Q: What does PET-OMat-S (machine-learned potential) give for Sr4GeTe5 in #139?
A: The B_0 is 33 GPa.